Calculated properties

formula  space group  system  theory  remark  result
LaFClI  #160  +1.5% equibiaxial strain in (0001), other strain components zero  HSE06+D3  -  nearest-neighbor distance averaged over all atoms 2.818 Å; shortest bond length from Cl to its first coordination sphere 2.980 Å; longest Cl–X distance (X = first-shell neighbor) 2.987 Å
RhAl$_3$  #63  -  PBEsol  -  Debye characteristic temperature from elastic data 468.4 K
Ta$_5$W$_4$  #164  -  AM05  -  N(E) within ~0.2 eV of E$_F$ 0.795 states/eV per atom
Hf2SnZrSe8  P3m1  -  vdW-DF-cx  doubtful: it includes the strain energy of another functional's geometry  formation enthalpy -1.1 eV/atom
MgZrAuPd  #216  -  r2SCAN  -  N(E) within ~0.2 eV of E$_F$ 0.642 states/eV per atom; average Fermi velocity 5.277 10⁵ m/s
Fe7NiN2  I4/mmm  -  PET-OMat-S (machine-learned potential)  without LO-TO splitting  top zone-centre optical mode 640 cm-1
Rh2PdZn3  P4/mmm  -  LDA  -  N(E) within ~0.2 eV of E$_F$ 0.426 states/eV per atom
Mg$_2$ZnO$_3$  #9  -  r2SCAN  -  formation enthalpy -2.4 eV/atom
AlPS$_2$TeSe  #1  m/n superlattice, m = 1, n = 1  LDA  doubtful: it includes the strain energy of another functional's geometry  formation enthalpy -0.4 eV/atom
L12 Pt$_3$Sn  #221  +0.5% (111) biaxial strain  HISS+SOC  -  lowest Γ-point phonon frequency excluding acoustic modes (imaginary reported as negative) 96.64 cm-1
ScZrTi$_2$Sb$_2$  #107  -  PBEsol  without LO-TO splitting  top zone-centre optical mode 295 cm-1
BaCaAs$_2$  #187  -2% uniaxial deformation along [1-100]  r2SCAN  without LO-TO splitting  top zone-centre optical mode 229 cm-1
BP  P63/mmc  -  vdW-DF3-opt1  -  frequency of the highest optical mode at Γ in the computed cell 952.7 cm-1
PtAuGa  #194  -  MACE-MPA-0 (machine-learned potential)  -  cell volume per atom 16 Å3/atom
VAl  Cmmm  -  PBEsol  without LO-TO splitting  top zone-centre optical mode 334 cm-1
NaAgF$_2$  #166  -  PET-MAD-S 1.6+D3(BJ) (machine-learned potential)  -  lowest Γ-point phonon frequency excluding acoustic modes (imaginary reported as negative) 85.94 cm-1
KNa3N4Cl2  Cm  -  PBEsol  -  aggregate compressional wave velocity V$_P$ 4.334 km s⁻¹; polycrystalline transverse sound velocity 2.392 km s⁻¹; Debye characteristic temperature from elastic data 301.3 K
CaYCu$_2$Ge$_2$  #164  -  PET-OMat-S (machine-learned potential)  -  formation enthalpy -0.6 eV/atom
Sc$_2$HfNbGe$_2$  #115  fixed Sc$_2$TiNbGe$_2$ cell  r2SCAN  -  N(E) within ~0.2 eV of E$_F$ 0.714 states/eV per atom
CaB2HfO6  R-3c  -  HSE06  -  theoretical band gap E$_g$ 7.0 eV
Rb$_3$Sc$_2$AlSb$_3$H$_3$  #146  -  HSE06  -  cell volume per atom 30 Å3/atom
InCu4Sn  F-43m  -  PET-MAD-S 1.6 (machine-learned potential)  without LO-TO splitting  top zone-centre optical mode 270 cm-1
CdZn$_2$SSe$_2$  #8  +1% uniaxial deformation along [100]  HSE06  -  theoretical band gap E$_g$ 2.1 eV
La2PtSe  R-3m  -  HSE06  -  lowest Γ-point phonon frequency excluding acoustic modes (imaginary reported as negative) 66.96 cm-1